Calculated properties

Task: estimate the N12 result for Co substituting for Pt (next to 8 Ni and 4 Pt) in Pt3Ni5 (Cmmm) (1 in 12).
Answer: near-Fermi-level density of states (DOS, window half-width ≈ 0.4 eV) 1.542 states/eV per atom, electron spin polarization in an energy window around EF -42.79 %, net spin magnetic moment per cell 17.18 Bohr magnetons and highest spin magnetic moment among all atomic sites 1.832 Bohr magnetons

Q: What does HSE06 give for a neutral Pd vacancy in La2Pt3PdSn2 (P3m1) (32-atom cell)?
A: The near-Fermi-level density of states (DOS, window half-width ≈ 0.4 eV) is 0.499 states/eV per atom.

Q: What does r2SCAN give for Li substituting for Ag in Mg3Ag2Ga9 (Immm) (25% Li)?
A: The near-Fermi-level density of states (DOS, window half-width ≈ 0.4 eV) is 0.259 states/eV per atom.

Q: What does r2SCAN give for the point defect N_{i}^0 in Ge3La3Sc2 (P6_3/mcm) (cell size N_atoms = 32)?
A: The near-Fermi-level density of states (DOS, window half-width ≈ 0.4 eV) is 0.857 states/eV per atom.

Task: estimate the HSE06 result for HfPtSi (P2_1/m).
Answer: near-Fermi-level density of states (DOS, window half-width ≈ 0.4 eV) 0.182 states/eV per atom

Task: estimate the PBEsol result for Ge2Nb3SiTi3 (P-62m).
Answer: near-Fermi-level density of states (DOS, window half-width ≈ 0.4 eV) 0.795 states/eV per atom

Task: estimate the HSE06 result for the point defect Zr_{i}^0 in Zn3Zr2 (P4/mbm) (cell size N_atoms = 30).
Answer: near-Fermi-level density of states (DOS, window half-width ≈ 0.4 eV) 0.500 states/eV per atom

Task: estimate the PBEsol+SOC result for CoIrNiPdSi2 (Pmm2).
Answer: near-Fermi-level density of states (DOS, window half-width ≈ 0.4 eV) 0.732 states/eV per atom

Q: What does PBEsol give for MgY3Sc3Se8 (R-3m)?
A: The near-Fermi-level density of states (DOS, window half-width ≈ 0.4 eV) is 0.305 states/eV per atom.

Q: What does PBEsol give for the point defect Mn_{Ru} in Rh2RuZr3 (P4/mmm) (1/4 substitution)?
A: The near-Fermi-level density of states (DOS, window half-width ≈ 0.4 eV) is 0.766 states/eV per atom.

Task: estimate the r2SCAN result for ordered Ba0.2Ca0.8Pd (P4/mmm).
Answer: near-Fermi-level density of states (DOS, window half-width ≈ 0.4 eV) 0.331 states/eV per atom

Task: estimate the r2SCAN result for the point defect V_{Zr}^0 in ordered Hf0.25Zr0.5Ti0.25Si2 (Amm2) (cell size N_atoms = 36).
Answer: near-Fermi-level density of states (DOS, window half-width ≈ 0.4 eV) 0.228 states/eV per atom